Calculations on a sheet of In2BrCl with BLYP (remark: doubtful: the cell and its end members may not have kept one structure) yield an E_mix (reference: InCl and InBr sheets of the same type) of 5.866 meV/atom.